Calculated properties

| formula | space group | system | functional | distance from the B atom to its nearest neighbour, O (charge +1) [Å] | distance from the B atom to its nearest neighbour, O (charge -1) [Å] | distance from the B atom to its nearest neighbour, O (charge -2) [Å] | distance from the B atom to its nearest neighbour, O (charge -3) [Å] |
|---|---|---|---|---|---|---|---|
| ZrSiO<sub>4</sub> | I4<sub>1</sub>/amd | B at an interstitial site (B<sub>i</sub>) | r²SCAN | 1.40 | 1.34 | 1.42 | 1.45 |